compound; symmetry; case; method; remark; result
orthorhombic dimolybdenum carbide; No. 60; silicon impurity atoms dissolved, Δμi ≤ 0 and vacancy E_f ≥ 0 as the only bounds on the rich limits, no limits from other compounds; RPBE on r2SCAN geometries; the same calculation in r2SCAN missed its lab check; "activation energy for Mo-vacancy-mediated diffusion at equilibrium under Mo-rich conditions, referenced to the most stable site 4.57 eV; activation energy for Mo-vacancy-mediated diffusion at equilibrium under C-rich conditions, referenced to the most stable site 4.29 eV"
a-GaZnO (Ga:Zn = 2:1); -; "O atom (bonded to 2 Ga and 1 Zn; 3.77 Å from the defect) at interstitial H (charge -1; as a hydroxyl; nearest metals Ga at 2.5 Å, Zn at 2.5 Å, Zn at 2.5 Å, Ga at 3.0 Å and Ga at 3.0 Å)"; DFT-r2SCAN; "not checked against measurements; a learned potential made the glass; metals trap two of the electrons; includes a lasting rearrangement of the glass; without the cell's charged background, about 0.2 eV higher per unit of positive charge; with the core hole its sign may differ"; "initial-state O 1s core-level binding energy shift relative to the O average in the defect-free film -0.12 eV; O 1s BE shift (initial state only, same atom, defective minus pristine) 0.06 eV"
CH3* → CH2* + H* reaction on CH3-precovered (5.2 CH3/nm²) NiSi(111) with Ni/Si termination; -; slab cell with a surface area of 1.16 nm²; harmonic transition-state theory on RPBE//rev-vdW-DF2; -; "decadic logarithm of the forward rate coefficient in s⁻¹ at 200 °C 4.7; decadic logarithm of the forward rate coefficient in s⁻¹ at 300 °C 6.1; decadic logarithm of the forward rate coefficient in s⁻¹ at 400 °C 7.1"
copper; No. 225; periodically ordered alloy containing 1 Hf_Cu per 16 Cu lattice sites, neutral Im-3m Cu15Hf cell, [110] uniaxial tensile loading, all other stresses relaxed to zero; DFT-r2SCAN; -; "transverse strain ε_[001] under an applied tensile strain of 6% -6.2 %; transverse strain ε_[001] under an applied tensile strain of 6.8% -7.2 %; transverse strain ε_[001] under an applied tensile strain of 7.5% -8.2 %"
2H-aluminum nitride; -; gallium-vacancy pair (GaAl–VAl), total spin moment of 1 μB in the -2 charge state and 0 μB in the -3 charge state, with a metastable structure in the -2 charge state; DFT-HSE06; such barriers missed their lab check, and real ones can be far lower; "classical activation energy for electron capture at charge -2, from the CC diagram 1.19 eV; Marcus-theory energy barrier to electron capture, initial charge -2 1.36 eV; nonradiative hole capture barrier in the Marcus approximation, charge state -3 before capture 1.47 eV"
pristine rhodium (111) substrate; -; Ti atom (bonded to 4 Br, and to 4 Rh of the surface) of intact adsorbed TiBr4, adsorbed at an areal density of 1.01/nm²; RPBE ΔSCF on r2SCAN+rVV10 geometries; "not checked against measurements; partly dissociated, with a bond stretched by over 18%; less sure for a transition metal in a compound"; XPS chemical shift of Ti 2p3/2 vs. Ti bonded to 4 Br in TiBr4(g) (adsorbate-free surface work function added) -4.15 eV
a-Ga2O3; -; "O atom (bonded to 3 Ga; 3.09 Å from the defect) at an O vacancy holding two H (charge 0; as two H on metals; the missing O was bonded to 3 Ga; nearest metals Ga at 1.7 Å, Ga at 2.1 Å, Ga at 2.9 Å, Ga at 3.2 Å and Ga at 3.5 Å)"; HSE06 on r2SCAN geometries; "such values missed their lab check; a learned potential made the glass"; ¹⁷O quadrupolar coupling constant C_Q 4.37 MHz
protolytic elimination of HCl from Ti(NH2)3Cl + NH3 to form Ti(NH2)4 in the gas phase; -; -; collision-limit rate theory on PW6B95-D3(BJ)//ωB97X-D3(BJ); "the same calculation in ωB97M-V missed its lab check on rates; no saddle was found, and the real rate may be far lower"; "common logarithm of an upper bound on the second-order rate coefficient in cm³ molecule⁻¹ s⁻¹ at 100 °C in the infinite-pressure limit -23.8; common logarithm of an upper bound on the second-order rate coefficient in cm³ molecule⁻¹ s⁻¹ at 200 °C in the infinite-pressure limit -20.6; common logarithm of an upper bound on the second-order rate coefficient in cm³ molecule⁻¹ s⁻¹ at 300 °C in the infinite-pressure limit -18.5; common logarithm of an upper bound on the second-order rate coefficient in cm³ molecule⁻¹ s⁻¹ at 400 °C in the infinite-pressure limit -17.0"
V_O with added H near the a-La2O3/a-SiO2 interface; -; a-La2O3 side of interface 1, d = 1.8 Å; DFT-r2SCAN; "one site in one model; the glass itself may hold the carrier; the same calculation in HSE06 missed its lab check"; thermodynamic charge-state transition energy (+1/0) measured from the valence band top of amorphous La2O3 3.37 eV
N2O adsorbed on Ge(100)-(2×1), with one OH and one H on each dimer, and every OH on the same side of the row; -; coverage 0.78 per nm², reacted: split into N2 (unbound) and O (on Ge), 1 N-O bond opened; HSE06-D3//r2SCAN+rVV10; "not checked against measurements; other products may be lower"; reactive adsorption energy relative to the gas-phase molecule (negative = exothermic) -3.29 eV
α-aluminum oxide; No. 167; nitrogen-vacancy pair (NO–VO), overall spin moment 0 μB when the defect charge is +1, 1 μB when it is 0; DFT-r2SCAN; "from an extrapolated curve; such barriers missed their lab check, and real ones can be far lower"; classical activation energy for electron capture at charge +1, from the CC diagram 1.08 eV
GaN(0001) with OH on three of every four top Ga atoms and H2O on the fourth, with adsorbed HCOOH; -; molecular adsorption, coverage 0.95 nm⁻²; r2SCAN+rVV10; "the slab has an unscreened polarization field; the surface is metastable, as it has a lower form"; "adsorption-induced deformation energy of the surface 0.36 eV; adsorbate strain energy (distortion/interaction analysis) 0.18 eV; adsorbate-surface interaction energy E_int at the adsorbed geometry -1.37 eV; nonlocal dispersion contribution to the adsorption energy -0.16 eV; zero-point energy change upon adsorption (ΔZPE) 0.03 eV; harmonic wavenumber of the highest-frequency adsorbate mode 3027 cm-1"
amorphous InGaZnO_x (In/Ga/Zn molar ratio 1/4/1); -; "O atom (bonded to 1 In and 2 Ga; 2.63 Å from the defect) at an O vacancy (charge 0; the missing O was bonded to 1 In and 3 Ga; nearest metals Ga at 1.5 Å, Ga at 2.0 Å, Ga at 2.4 Å, In at 2.5 Å and Ga at 3.2 Å)"; LAK on r2SCAN geometries; "such values missed their lab check; a learned potential made the glass"; ¹⁷O quadrupolar coupling constant C_Q 5.10 MHz
C6H8N3O2⁻ binding to [Ga(H2O)6]³⁺ in water to give [Ga(C6H8N3O2)(H2O)3]²⁺ with release of 3 H2O; -; ligand, in any protonation state: L-histidinate; PBE0-D3(BJ)/SMD//B3LYP-D4 with 12 explicit outer waters; "the same calculation in ωB97M-V/SMD missed its lab check; the method's mean absolute error on like measurements is 3.3 log units"; log10 K_assoc at T = 25 °C 16.3
Si(110) surface with each outermost Si atom capped by one H atom; -; "C atom (in C5H3F6O2; bonded to H, O and 2 C) of reacted hexafluoroacetylacetone (enol) (turned into C5H3F6O2 (with H from the slab, on Si)), adsorbed at an areal density of 0.80/nm²"; r2SCAN ΔSCF on r2SCAN+rVV10 geometries; "not checked against measurements; other products may be lower"; "C 1s BE shift from the C site in an isolated Hhfac molecule coordinated to O and 2 C (adjacent non-hydrogen atoms at 1.23, 1.43 and 1.54 Å) -2.44 eV; initial-state part of the C 1s shift (relative to C bonded to O and 2 C in gaseous Hhfac, 1.23, 1.43 and 1.54 Å from its heavy neighbours) -1.01 eV; final-state (screening) part of the C 1s shift (relative to C bonded to O and 2 C in gaseous Hhfac, 1.23, 1.43 and 1.54 Å from its heavy neighbours) -1.43 eV"
Si(OSiH3)(OH)F-OSiH3 + NH4⁺/F⁻ (aqueous Si–O cleavage, SiO2 cluster model); -; associative route in 1 M pre-associated etchant with 3 extra explicit solvent waters; ωB97M-V/C-PCM//B3LYP-D4; this method missed its lab check; "Gibbs energy of activation at 25 °C taken as the largest increase from the reactants or any preceding minimum 59.3 kJ mol⁻¹; log10 of the pseudo-first-order Eyring rate constant per bond in s⁻¹ at 25 °C and 1 mol/L preassociated etchant 2.4"